rev-vdW-DF2 gives interstitial H in the Mo(111) subsurface (1.9 H atoms/nm², most stable site 2.15 to 4.3 Å deep) a lowest of three vibrational eigenfrequencies with only the H atom free to move of 1012 cm^-1, a median of the three hydrogen vibration frequencies in the rigid-lattice approximation of 1472 cm^-1 and a H vibrational frequency (highest of three modes, frozen lattice) of 1501 cm^-1.